r2SCAN run on Pr2Fe17N3 in R-3m finished: nearest-neighbour bond length d(Fe–N) = 1.92 angstrom, shortest Fe–Fe bond length = 2.38 angstrom, nearest-neighbour bond length d(Pr–N) = 2.55 angstrom
r²SCAN+rVV10 shifted to the HSE06 gap run on Al2BiSb in I-42d finished: static index of refraction (electronic only) = 3.43, high-frequency dielectric constant = 11.8, index of refraction at 589 nm = 4.44, long-wavelength refractive-index anisotropy = 0.003, birefringence value (Δn) at λ = 589 nm = 0.013, photon energy hν at the 1 per micron onset of direct absorption = 1.35 eV
r²SCAN shifted to the HSE06 gap run on Gd₂CaO₄ in Pnma finished: refractive index for 589 nm light polarised parallel to the a-axis = 2.02, refractive index at 589 nm for light polarized along b = 2.05, RI at 589 nm (along c) = 2.01
r²SCAN+U run on MoNbMgO₆ in P4₂nm finished: Mo magnetic moment = 0.55 μB
r²SCAN shifted to the HSE06 gap run on β-Ba₃Ge₄ finished: theoretical absorption onset energy minus bandgap = 0.22 eV, photon energy hν at the 10 per micron onset of direct absorption = 0.69 eV, direct absorption coefficient at 589 nm = 44 per μm, maximum theoretical PV efficiency for a 0.5-micrometer-thick absorber (direct absorption only) = 5.7 %
r²SCAN+rVV10 shifted to the HSE06 gap run on RbFr₄P₄ in Cm finished: static index of refraction (electronic only) = 2.83, high-frequency dielectric constant = 8.03, index of refraction at 589 nm = 2.63, long-wavelength refractive-index anisotropy = 0.816, birefringence value (Δn) at λ = 589 nm = 0.260, photon energy hν at the 1 per micron onset of direct absorption = 0.84 eV
r2SCAN run on RbNaSeO4 in P63 finished: CBM effective mass = 0.56 m_e
r2SCAN run on Os₄Y₅Ge₁₀ in P4/mbm, 189Os Mössbauer spectrum finished: isomer shift δ at the Os site referred to the iridium-189 source = 0.22 mm/s